Calculations on P63/mmc AuSn(10-11) on Pnma LaAsTe(101) with r²SCAN+rVV10 yield a shortest distance across of 2.84 Å and an interface dipole of 0.77 eV.
Calculations on P6/mmm La10Si8O3(10-10) on a R-3m Sr3P2O8(0001) substrate with r²SCAN+rVV10 (remark: this method failed a lab check: work of separation) yield a work of separation of 0.96 J/m².
With r2SCAN, we obtain for the MoSi2–Si(110) interface, with H segregated at the interface an interface energy of 1.72 J/m².
With HSE06 + spin-orbit coupling, we obtain for the ZnSe0.875Te0.125/Zn0.6875Mg0.3125S0.4375Se0.5625 heterojunction (substrate: GaAs(001)) an electron barrier from the first layer into the second of 0.104 eV, a hole barrier from the first layer into the second of 0.718 eV, a calculated first layer's gap of 2.072 eV and a calculated second layer's gap of 2.893 eV.
With r²SCAN+rVV10, we obtain for the Fe(110)/NaF(110) interface a spacing of 2.40 Å.
Calculations on Fm-3m HoS(100) on a Cmc21 Ag5SbS4(010) substrate with r²SCAN+rVV10 (remark: this method failed a lab check: work of separation) yield a work of separation of 0.93 J/m².
Calculations on the Ag3Sb–InAlAs2(001) interface with r2SCAN yield an interface energy of 0.55 J/m².
With r²SCAN+rVV10, we obtain for Pm-3m NbIr3(111) on a R-3m MgB9N(0001) substrate a shortest distance across of 2.23 Å and an interface dipole of 0.97 eV.